Calculated properties

clean Si(001)-2×1, calculated in a cell of four dimers, reaction Si2H6(g) → Si2H5* + H* (dissociative adsorption) at the two atoms of one dimer (bare Si and bare Si), 1.18 nm² cell by r2SCAN+rVV10 → new Si-Si bond length in the product 2.34 Å, r(H-Si), bond formed, in the product geometry 1.49 Å